Si, silicon interstitial next to substitutional antimony, spin-polarized, total moment 0 μB at charge state +1 and 1 μB at charge state 0, not the lowest-energy structure but a metastable one at charge state +1
functional: hybrid DFT (HSE06)
remark: it has rearranged away from the named sites; such energies were too low in their lab check
vertical emission energy if radiative (electron capture at charge +1): 0.91 eV
vertical photoionization energy (electron release from charge 0): 0.99 eV
vertical emission energy if radiative (hole capture at charge 0): 0.15 eV
vertical photoionization energy (hole release from charge +1): 0.22 eV

corundum (Al2O3), oxygen-site vacancy next to a gallium atom occupying an aluminum lattice site, net magnetization 1 μB (q = -1), 0 μB (q = -2)
functional: DD-r2SCAN
remark: such values missed their lab check
vertical emission energy if radiative (electron capture at charge -1): 0.08 eV
vertical photoionization energy (electron release from charge -2): 3.26 eV
vertical emission energy if radiative (hole capture at charge -2): 6.89 eV
vertical photoionization energy (hole release from charge -1): 10.07 eV

AlN, nitrogen-site vacancy next to a silicon atom occupying an aluminum lattice site, net magnetization 0 μB (q = 0), 1 μB (q = -1)
functional: HISS
remark: such values missed their lab check
vertical emission energy if radiative (electron capture at charge 0): 0.42 eV
vertical photoionization energy (electron release from charge -1): 2.16 eV
vertical emission energy if radiative (hole capture at charge -1): 4.45 eV
vertical photoionization energy (hole release from charge 0): 6.20 eV

monoclinic ZrO2 (space group P21/c), interstitial C, net spin 0 μB at charge 0 and 1 μB at charge -1, in a metastable form at charge 0
functional: DFT (r2SCAN)
remark: one charge is never the lowest (negative U); the host also self-traps holes; such energies were too low in their lab check
vertical emission energy if radiative (hole capture at charge -1): 1.52 eV

β-Ga2O3 (space group C2/m), Sn on Ga's site next to a vacancy of O, on the Ga site with 4 O neighbours at a mean 1.84 Å and the O site with 3 Ga neighbours at a mean 1.91 Å, net spin 1 μB at charge +2 and 0 μB at charge +1, in a metastable form at charge +2
functional: DFT (r2SCAN)
remark: one charge is never the lowest (negative U); the pair isn't bound at some charges; such energies were too low in their lab check
vertical emission energy if radiative (electron capture at charge +2): 1.76 eV

anatase (TiO2), nickel atom occupying a titanium lattice site, net magnetization 0 μB (q = 0), 1 μB (q = -1)
functional: HISS
remark: the same atoms are lower as another defect; the host also self-traps holes; such values missed their lab check
vertical emission energy if radiative (hole capture at charge -1): 0.26 eV
vertical photoionization energy (hole release from charge 0): 2.39 eV

wurtzite GaN (space group P63mc), Li on Ga's site next to Mg on Ga's site, net spin 2 μB at charge +1 and 1 μB at charge 0
functional: DD-r2SCAN
remark: the same atoms are lower as another defect; such values missed their lab check
vertical emission energy if radiative (electron capture at charge +1): 1.82 eV
vertical photoionization energy (hole release from charge +1): 1.87 eV

monoclinic HfO2 (space group P21/c), Sr on Hf's site next to a vacancy of O, on the O site with 3 Hf neighbours at a mean 2.08 Å, net spin 0 μB at charge 0 and 1 μB at charge -1
functional: DD-r2SCAN
remark: such values missed their lab check
vertical emission energy if radiative (electron capture at charge 0): 0.38 eV
vertical photoionization energy (electron release from charge -1): 3.16 eV

4H-SiC (space group P63mc), hydrogen at an interstitial site next to a scandium atom occupying a silicon lattice site, at the k site of the Si sublattice, magnetization 1 μB (charge state -1) and 0 μB (charge state -2), metastable geometry in charge state -1
functional: DFT (r2SCAN)
remark: one charge is never the lowest (negative U); such energies were too low in their lab check
vertical emission energy if radiative (electron capture at charge -1): 1.13 eV
vertical photoionization energy (electron release from charge -2): 1.92 eV
vertical emission energy if radiative (hole capture at charge -2): 0.69 eV
vertical photoionization energy (hole release from charge -1): 1.48 eV

ZnO, zinc-site vacancy next to a copper atom occupying a zinc lattice site, net magnetization 4 μB (q = +1), 3 μB (q = 0)
functional: DFT (r2SCAN)
remark: the spin is unsure; one charge would lose its carrier to a band; such energies were too low in their lab check
vertical emission energy if radiative (electron capture at charge +1): 1.16 eV
vertical photoionization energy (hole release from charge +1): 0.10 eV

ordered Hf0.5Zr0.5O2 (space group Pc), nitrogen atom occupying an oxygen lattice site, 2Hf+2Zr-coordinated O site (mean 2.19 Å), net spin polarization 0 μB in the +5 charge state and 1 μB in the +4 charge state, +5 state taken in its metastable configuration
functional: DFT (r2SCAN)
remark: it has rearranged away from the named sites; one charge is never the lowest (negative U); an unsure charge correction; one charge would lose its carrier to a band; a lower structure may be missing; such energies were too low in their lab check
vertical emission energy if radiative (electron capture at charge +5): 3.67 eV

C (space group Fd-3m), substitutional silver, net magnetization 1 μB (q = +2), 2 μB (q = +1)
functional: HISS
remark: the spin is unsure; such values missed their lab check
vertical emission energy if radiative (electron capture at charge +2): 5.32 eV
vertical photoionization energy (electron release from charge +1): 5.73 eV
vertical emission energy if radiative (hole capture at charge +1): 0.29 eV
vertical photoionization energy (hole release from charge +2): 0.70 eV

cubic In2O3, tellurium atom occupying an oxygen lattice site, net magnetization 1 μB (q = +5), 0 μB (q = +4)
functional: HISS
remark: one charge is never the lowest (negative U); it has rearranged away from the named sites; an unsure charge correction; such values missed their lab check
vertical emission energy if radiative (electron capture at charge +5): 1.51 eV

A-type La2O3, tin atom occupying a lanthanum lattice site, net magnetization 1 μB (q = -2), 0 μB (q = -3)
functional: DD-r2SCAN
remark: one charge is never the lowest (negative U); the same atoms are lower as another defect; the host also self-traps holes; such values missed their lab check
vertical emission energy if radiative (hole capture at charge -3): 3.82 eV
vertical photoionization energy (hole release from charge -2): 5.78 eV

bixbyite Y2O3, tin atom occupying an yttrium lattice site, Y site with 6 O ligands, mean bond length 2.28 Å, net spin moment 0 μB when the charge is -1 and 1 μB when it is -2
functional: DFT (r2SCAN)
remark: one charge is never the lowest (negative U); the host also self-traps holes; such energies were too low in their lab check
vertical emission energy if radiative (hole capture at charge -2): 3.27 eV

alpha-quartz SiO2 (space group P3221), zirconium atom occupying a silicon lattice site next to an aluminum atom occupying a silicon lattice site, spin-polarized, total moment 2 μB at charge state +1 and 1 μB at charge state 0, not the lowest-energy structure but a metastable one at charge state +1
functional: DD-r2SCAN
remark: the same atoms are lower as another defect; such values missed their lab check
vertical emission energy if radiative (electron capture at charge +1): 7.23 eV
vertical photoionization energy (electron release from charge 0): 10.36 eV
vertical emission energy if radiative (hole capture at charge 0): 0.22 eV
vertical photoionization energy (hole release from charge +1): 3.35 eV

tetragonal SrTiO3, vanadium atom occupying a titanium lattice site, net magnetization 0 μB (q = +1), 1 μB (q = 0)
functional: HISS
remark: depends on the cell's size; may include a distortion of the host itself; such values missed their lab check
vertical emission energy if radiative (electron capture at charge +1): 0.81 eV
vertical photoionization energy (electron release from charge 0): 3.41 eV
vertical emission energy if radiative (hole capture at charge 0): 0.65 eV
vertical photoionization energy (hole release from charge +1): 3.25 eV

β-Si3N4 (space group P63/m), P on Si's site next to P on Si's site, net spin 1 μB at charge +1 and 0 μB at charge 0, in a metastable form at charge 0
functional: hybrid DFT (HSE06)
remark: one charge is never the lowest (negative U); such energies were too low in their lab check
vertical emission energy if radiative (electron capture at charge +1): 1.33 eV
vertical photoionization energy (electron release from charge 0): 4.23 eV
vertical emission energy if radiative (hole capture at charge 0): 1.53 eV
vertical photoionization energy (hole release from charge +1): 4.44 eV